At the MACE-MPA-0 (machine-learned potential) level, ordered ZnSnAs₁.₅Sb₀.₅ (C2, #5) shows a formation energy of -0.15 eV per atom.
At the GAM level, CHfSZr (R3m, #160) shows a formation energy of -0.79 eV per atom.
According to optB86b-vdW, AgAlO₄Si (I4̄, #82) has a formation energy of -2.44 eV per atom.
According to DFT-LDA, GeLi₂S₄Sr (I4̄2m, #121) (remark: doubtful: it includes the strain energy of another functional's geometry) has a formation energy of -1.38 eV per atom.
According to DFT-LDA, ZnRh2NiC (P4/mmm) has a formation energy of -0.12 eV per atom.
According to SevenNet-0 (machine-learned potential), AlIn₂N₄Y (Cmmm, #65) has a formation energy of -0.54 eV per atom.
At the DFT-LDA level, ordered Sn₀.₈Ge₀.₂Te (I4, #79) shows a formation energy of -0.24 eV per atom.
At the mBEEF level, AsCaLi (P4/nmm, #129) shows a formation energy of -0.79 eV per atom.
According to HSE06 hybrid DFT, NRuTa₂ (P6̄m2, #187) has a formation energy of -0.51 eV per atom.
At the DFT (PBEsol) level, ordered CdSe₀.₂Te₀.₈ (R3m, #160) shows a formation energy of -0.41 eV per atom.
According to HSE06 hybrid DFT, CrO₄Sn (P2₁3, #198) has a formation energy of -1.38 eV per atom.
According to DFT-LDA, AuRhS₂ (R3̄m, #166) has a formation energy of -0.48 eV per atom.
According to DFT (PBEsol), Ag₂CdTe₄Ti (I4̄2m, #121) has a formation energy of -0.24 eV per atom.
At the PET-MAD-S 1.6+D3(BJ) (machine-learned potential) level, AgCuK₂Te₂ (P6̄m2, #187) shows a formation energy of -0.72 eV per atom.
At the WC level, Al₃AsP₂ (P3m1, #156) shows a formation energy of -0.55 eV per atom.
According to r2SCAN meta-GGA, O₄PRb₂Tl (Imm2, #44) has a formation energy of -2.12 eV per atom.